Computed values

We ran r²SCAN ΔSCF on an O atom (of a hydroxyl; neighbours Zn at 2.03 Å (which has 4 O), Zn at 2.13 Å (5 O), In at 2.19 Å (5 O); H at 1.011 Å; 1.01 Å from the defect) at interstitial H (charge -1; as a hydroxyl; nearest metals Zn at 2.5 Å, Zn at 2.6 Å, Zn at 2.6 Å, Zn at 2.7 Å and In at 2.7 Å) in amorphous indium-zinc oxide (1:5 In:Zn) (remark: a learned potential made the glass; it may ionize in a larger cell; metals trap two of the electrons, and in HSE06 such forms are almost never as stable as charge +1; includes a lasting rearrangement of the glass; without the cell's charged background, about 0.2 eV higher per unit of positive charge) and found that its O 1s chemical shift in binding energy, referenced to the average of all O sites in the defect-free film is 1.40 eV.

We ran r²SCAN ΔSCF on HSE06 geometries on an O atom (bonded to 4 Hf at 2.12 to 2.31 Å; 2.5 Å from the defect's centre; 5.2 Å into the monoclinic HfO2 from the interface) at an O vacancy (charge 0; 5.9 Å into the monoclinic HfO2 from the interface) in a stack of m-HfO2(001)/a-SiO2 heterostructure (remark: atoms' shifts narrowly missed their lab check; one small model of the interface) and found that its ΔE_B(O 1s) relative to the same atom in the defect-free system is 0.08 eV.

We ran PBEsol ΔSCF on r²SCAN+rVV10 geometries on an O atom (in C9H21O3Ti; bonded to C and Ti, and to Hf of the surface) of the adsorbed product of the step O-H* + Ti(OiPr)4 → O-Ti(OiPr)3* + iPrOH on hydroxylated (001) surface of monoclinic HfO2 with 7.6 bridging OH groups per nm² (surface coverage 0.95 nm⁻²) (remark: not checked against measurements; the product may have lower forms) and found that its O 1s CLS relative to the O bonded to C and Ti in gas-phase titanium(IV) isopropoxide, Ti(OiPr)4 is -0.03 eV.

When an O atom (neighbours In at 2.01 Å (which has 5 O), In at 2.08 Å (5 O), In at 2.09 Å (5 O); 2.44 Å from the defect) at an O vacancy (charge +2; the missing O was bonded to 3 In; nearest metals In at 2.1 Å, In at 2.2 Å, In at 2.4 Å, In at 2.8 Å and In at 3.3 Å) in amorphous In2O3 is calculated with r²SCAN ΔSCF (remark: not checked against measurements; a learned potential made the glass; without the cell's charged background, about 0.2 eV higher per unit of positive charge), the O 1s chemical shift in binding energy, referenced to the average of all O sites in the defect-free film is 0.20 eV.